Simulation summary

compound & space group & theory & bulk modulus [GPa] \\
\hline
VIrB & Pnma & PBEsol & 306 \\
MnCrSe2 & C2/m & r2SCAN & 63 \\
Cd2GeTe2Se & R3m & r²SCAN+rVV10 & 45 \\
SmNiGe3 & Cmmm & r2SCAN & 105 \\